Simulation summary

regular Si-Si bond with added H near the interface of nitrided SiO2 on Si(001), at a depth of 1.2 Å in the Si from interface 1 by HSE06 (remark: one site in one model; the defect moves or rebonds away from this site; not checked against measurements) => dissociation energy for release of a free H atom, defect charge q = 0 in both initial and final states 1.44 eV
N dangling bond (backed by three Ga) with added H near the interface of SiO2 on the polar faces of Al0.25Ga0.75N, d = 1.1 Å into Al0.25Ga0.75N, interface 2: N-polar Al0.25Ga0.75N(000-1)/SiO2 by r2SCAN (remark: one site in one model; a lower structure may be missing; not checked against measurements) => dissociation energy for release of a free H atom, defect charge q = 0 in both initial and final states 4.57 eV, E_bind(H) (relative to the isolated atom, ε_F at the VBM of Al0.25Ga0.75N, positive if exothermic) 4.57 eV, hydrogen binding energy referenced to the isolated atom (Fermi energy at the center of the Al0.25Ga0.75N bandgap, positive if favorable) 4.57 eV, binding energy relative to an isolated H atom with the Fermi level at the conduction band minimum of Al0.25Ga0.75N (positive = bound) 3.16 eV
a Ga vacancy with added H near the interface of amorphous SiO2 on amorphous InGaZnO4, 2.6 Å into the amorphous InGaZnO4 from interface 1 by HISS (remark: one site in one model; the defect moves or rebonds away from this site; includes a wider rearrangement of the stack; an unsure charge correction; not checked against measurements) => dissociation energy for release of a free H atom, defect charge q = +3 in both initial and final states 5.55 eV, binding energy E_b referenced to an isolated H atom, positive for a bound state, for the Fermi level at the valence band maximum of amorphous InGaZnO4 5.55 eV
Ga dangling bond (backed by two As and one O) with added H near the interface of Al2O3 on Ga-terminated GaAs(001), 0.5 Å inside GaAs from interface 2, where its bottom cation-terminated (001) surface meets Al2O3 by r2SCAN (remark: one site in one model; a lower structure may be missing; not checked against measurements) => dissociation energy for release of a free H atom, defect charge q = 0 in both initial and final states 3.27 eV, E_bind(H) (relative to the isolated atom, ε_F at the VBM of GaAs, positive if exothermic) 2.73 eV, hydrogen binding energy referenced to the isolated atom (Fermi energy at the center of the GaAs bandgap, positive if favorable) 3.16 eV, binding energy relative to an isolated H atom with the Fermi level at the conduction band minimum of GaAs (positive = bound) 3.23 eV
an O vacancy with added H near the interface of amorphous HfO2 on amorphous In3GaZn2O8, 0.8 Å into the amorphous HfO2 from interface 1 by HSE06 (remark: one site in one model; the defect moves or rebonds away from this site; a lower structure may be missing; the passivant doesn't stay bonded at the defect; not checked against measurements) => binding energy E_b referenced to an isolated H atom, positive for a bound state, for the Fermi level at the valence band maximum of amorphous In3GaZn2O8 4.48 eV, binding energy of H relative to a free H atom (positive if bound), Fermi level at midgap of amorphous In3GaZn2O8 3.35 eV, dissociation energy for release of a free H atom, E_F = E_CBM of a-In3GaZn2O8 2.22 eV
an O vacancy with added H near the interface of amorphous Al2O3 on amorphous InGa3Zn2O8, 5.2 Å into the amorphous Al2O3 from interface 1 by HISS (remark: one site in one model; a lower structure may be missing; the passivant doesn't stay bonded at the defect; not checked against measurements) => dissociation energy for release of a free H atom, defect charge q = +2 in both initial and final states 1.43 eV, binding energy E_b referenced to an isolated H atom, positive for a bound state, for the Fermi level at the valence band maximum of amorphous InGa3Zn2O8 5.94 eV, binding energy of H relative to a free H atom (positive if bound), Fermi level at midgap of amorphous InGa3Zn2O8 4.03 eV
O vacancy with one extra H atom near the interface between (001)-oriented bixbyite In2O3 and an amorphous Al2O3 overlayer, 7.3 Å from interface 1, on the bixbyite In2O3 side by HISS (remark: one site in one model; not checked against measurements) => dissociation energy for release of a free H atom, defect charge q = +1 in both initial and final states 3.08 eV, binding energy relative to an isolated H atom with the Fermi level at the conduction band minimum of bixbyite In2O3 (positive = bound) 2.91 eV
V_O + H near the interface of a-Al2O3 on a-In3GaZn2O8, 0.4 angstroms inside the In3GaZn2O8 (amorphous) from interface 1 by HSE06 (remark: one site in one model; a lower structure may be missing; the passivant doesn't stay bonded at the defect; its depth differs with its charge; not checked against measurements) => binding energy E_b referenced to an isolated H atom, positive for a bound state, for the Fermi level at the valence band maximum of amorphous In3GaZn2O8 4.98 eV, binding energy of H relative to a free H atom (positive if bound), Fermi level at midgap of amorphous In3GaZn2O8 3.85 eV, dissociation energy for release of a free H atom, E_F = E_CBM of a-In3GaZn2O8 2.72 eV
V_O + H near the interface of a-HfO2 on a-InGa3Zn2O8, 0.7 angstroms inside the InGa3Zn2O8 (amorphous) from interface 1 by r2SCAN (remark: one site in one model; includes a wider rearrangement of the stack; the passivant doesn't stay bonded at the defect; not checked against measurements) => dissociation energy for release of a free H atom, defect charge q = +1 in both initial and final states 3.44 eV
an O vacancy with added H near the interface of amorphous HfO2 on monolayer WSe2, 2.0 Å into the amorphous HfO2 from interface 1 by r²SCAN+rVV10 (remark: one site in one model; the defect moves or rebonds away from this site; includes a wider rearrangement of the stack; a lower structure may be missing; the passivant doesn't stay bonded at the defect; a nearby site is lower; a lower state of another sort isn't counted; an unsure charge correction; not checked against measurements) => binding energy (positive if bound) relative to a free H atom (Fermi level at the VBM of monolayer WSe2) 3.20 eV
Hf_Ga with added H near the a-HfO2/a-InGaZnO4 interface, 2.9 angstroms inside the InGaZnO4 (amorphous) from interface 1 by HSE06 (remark: one site in one model; not checked against measurements) => binding energy E_b referenced to an isolated H atom, positive for a bound state, for the Fermi level at the valence band maximum of amorphous InGaZnO4 5.34 eV, binding energy of H relative to a free H atom (positive if bound), Fermi level at midgap of amorphous InGaZnO4 4.02 eV, dissociation energy for release of a free H atom, E_F = E_CBM of a-InGaZnO4 2.71 eV
Hf_Zn with added H near the a-Al2O3/a-InGaZn4O7 interface, 2.3 angstroms inside the InGaZn4O7 (amorphous) from interface 1 by HSE06 (remark: one site in one model; not checked against measurements) => dissociation energy for release of a free H atom, defect charge q = +2 in both initial and final states 2.02 eV, binding energy E_b referenced to an isolated H atom, positive for a bound state, for the Fermi level at the valence band maximum of amorphous InGaZn4O7 4.66 eV, binding energy of H relative to a free H atom (positive if bound), Fermi level at midgap of amorphous InGaZn4O7 3.43 eV, dissociation energy for release of a free H atom, E_F = E_CBM of a-InGaZn4O7 2.62 eV